Simulation summary

tetragonal AuNiMg₂N (P4/mmm, #123) was studied in DFT (r2SCAN), where its magnetization M equals 0.0 μ_B/atom. tetragonal Pd₂Rh₄Sc₂B (I4/mmm, #139) was studied in DFT (r2SCAN), where its magnetization M equals 0.1 μ_B/atom. monoclinic Pt₂Pd₆Mn (C2/m, #12) was studied in DFT (r2SCAN), where its magnetization M equals 0.0 μ_B/atom. Li2Fe2Cl7 (C2/m) was studied in r2SCAN+U+rVV10, where its magnetization M equals 0.0 μ_B/atom. Within r2SCAN+rVV10, orthorhombic CeSb₂ (Cmce, #64) is found to have a magnetization M of 0.3 μ_B/atom. Within DFT (r2SCAN), tetragonal RhNiV₂ (P4/mmm, #123) is found to have a magnetization M of 0.0 μ_B/atom. Within DFT (r2SCAN), monoclinic Pu₂SrRb₃O₉ (Cm, #8) is found to have a magnetization M of 0.0 μ_B/atom. Within DFT (r2SCAN), tetragonal AlPt₃Ni₁₂ (P4/mmm, #123) is found to have a magnetization M of 0.6 μ_B/atom. Within r2SCAN+rVV10, hexagonal Mn₃RbSb₅ (P6/mmm, #191) is found to have a magnetization M of 0.0 μ_B/atom. Within DFT (r2SCAN), tetragonal RuCoLa₂Ge₂ (P-4m2, #115) is found to have a magnetization M of 0.0 μ_B/atom. hexagonal Mn₆LuGe₆ (P6/mmm, #191) was studied in DFT (r2SCAN), where its magnetization M equals 0.0 μ_B/atom. FeNi2B (Pnma) was studied in DFT (r2SCAN), where its magnetization M equals 0.8 μ_B/atom.